* Y3Cu2Ge4 [C2/m, No. 12]: phonons alone in r2SCAN, at 300 K electron MFP at 300 K from r²SCAN 5.5 nm
* V3GeC [Cmcm]: phonons alone in r2SCAN, at 300 K electron MFP at 300 K from r²SCAN 3.1 nm
* Y2Co2NiB6 [Cmmm, No. 65]: phonons alone in r2SCAN, at 300 K electron MFP at 300 K from r²SCAN 7.5 nm
* Y3Cu2Ga3 [Cmcm, No. 63]: phonons alone in r2SCAN, at 300 K electron MFP at 300 K from r²SCAN 4.2 nm
* TaRhSi [Pnma]: phonons alone in r2SCAN, at 300 K electron MFP at 300 K from r²SCAN 10.3 nm
* HoTl [Pm-3m, No. 221]: phonons alone in r2SCAN, at 300 K electron MFP at 300 K from r²SCAN 6.1 nm
* Pd8InTe2 [C2/m, No. 12]: phonons alone in r2SCAN, at 300 K electron MFP at 300 K from r²SCAN 9.2 nm
* Ni3Ti-type HfPd3: phonons alone in r2SCAN, at 300 K electron MFP at 300 K from r²SCAN 40.2 nm